Simulation summary

crystal	case	method	remark	Bader charge on Zn at the site of attack [e]	net atomic charge of the leaving O from Bader analysis [e]	Bader charge q of the N from the incoming molecule [e]	QTAIM charge of the transferred H atom [e]
Zn2SiO4 in non-crystalline form	reaction Zn-O + NH3 → Zn-NH2 + H-O of one molecule with one Zn-O bond, one representative 2.07 Å Zn–O bond, attacked Zn bonded to 4 O, leaving O bonded to 1 Si and 3 Zn at 98°, 113° and 121° to the bond, molecule beside it, before reaction	r2SCAN+rVV10	a learned potential made the glass; other bonds change too	1.26	-1.50	-1.33	0.48